Calculated properties

Calculations on Cl on C's site next to vanadium (V, which isn't a vacancy) on Si's site in 4H-SiC (space group P63mc) (4H polytype, charge -1, spin 3/2, on the hexagonal site of C and the hexagonal site of Si, about Cs symmetry, nucleus: V with 3 C at 1.99 to 2.00 Å and 1 Cl at 2.34 Å, part of the defect and with the most spin) with DFT-HSE06 (remark: transition-metal guests' couplings missed their lab check; the orbital term is left out, and may be large) yield a principal ⁵¹V hyperfine coupling constant of smallest magnitude of -1.05 MHz, a principal ⁵¹V hyperfine coupling constant of intermediate magnitude of 3.56 MHz, a largest-magnitude principal value of the ⁵¹V hyperfine tensor of 129 MHz and a core-polarization contribution to the isotropic ⁵¹V hyperfine coupling constant of -185 MHz.